DFT results

W10AgAu (C2/m), on the lattice of Ta10AgAu | hybrid DFT (HSE06) | calculated bandgap 0.00 eV
AsNO (P3_2) | GLLB-SC | calculated bandgap 4.17 eV
YAlSi (P4/nmm) | hybrid DFT (HSE06) | calculated bandgap 0.00 eV
Hf3V3C2N4 (P3m1) | DFT (r2SCAN) | calculated bandgap 0.00 eV
MgS (R3m) | HSEsol | calculated bandgap 4.39 eV
KNbO3 (R-3) | hybrid DFT (HSE06) | calculated bandgap 5.50 eV
Hg4STe3 (Amm2) | hybrid DFT (HSE06) | calculated bandgap 0.00 eV
Ga7P3Bi2Sb2 (R3m) | HISS | calculated bandgap 0.00 eV